Calculations on a neutral vacancy on the Ag sublattice in tetragonal Al$_{4}$AgTi$_{5}$ [P4/mmm] (40-atom supercell, elemental reference states) with r2SCAN meta-GGA yield a formation energy E$_{f}$ of 1.60 eV.

Calculations on a substitutional Bi impurity at the Mg site in triclinic SnPb$_{2}$MgS$_{4}$ [P$\bar{1}$] (1 out of 4) with SG4 yield a computed gap between the highest occupied and lowest unoccupied levels of 0.000 eV.

Calculations on monoclinic Mo$_{4}$Zr$_{3}$HfSi$_{4}$ [Pm] with SevenNet-l3i5 (machine-learned potential) yield a bulk modulus of 156 GPa.

Calculations on a substitutional Fe impurity at the Cr site in cubic AlCr$_{4}$V [F$\bar{4}$3m] (1 out of 16) with vdW-DF-cx yield a N(E) within ~0.4 eV of E$_{F}$ of 0.684 states/eV per atom.

Calculations on Ta7PbW8 [C2/m] (far pair) with PET-OMat-S (machine-learned potential) yield an E$_{int}$ of the pair (< 0 for attraction) of -0.039 eV.

Calculations on the (11$\bar{2}$0) facet of rhombohedral ZnCo$_{3}$ [R$\bar{3}$m] (3.8 Å thin film) with HISS (remark: doubtful: it includes the strain energy of another functional's geometry) yield an E$_{surf}$ of 1.69 J/m2.

Calculations on a substitutional Ca impurity at the Fe site (site 1 of 2) in orthorhombic Fe$_{3}$O$_{4}$ [Amm2] (1 out of 18) with r2SCAN meta-GGA yield a spin polarization around the Fermi energy of 1.53 %, a cell spin magnetic moment of 4.442 μ_B and a highest spin moment of any atom of 3.909 μ_B.

Calculations on a neutral Br-on-Pd antisite defect in tetragonal PdK$_{5}$O$_{2}$Br [P4/mmm] (36-atom supercell, elemental reference states) with DFT (PBEsol) yield a formation energy E$_{f}$ of -0.48 eV.